Calculated properties

Sr2HfFeO6 (P4/mmm) | PBEsol (remark: doubtful) | magnetic moment: 0.28 Bohr magnetons per atom
Pb2TiSnO6 (P4mm), +2% uniaxial strain along [110], other dimensions held | rVV10 | average nearest-neighbor distance: 2.077 Å | smallest first-neighbour distance of tin: 1.973 Å | largest Sn–ligand distance in the first coordination shell: 2.094 Å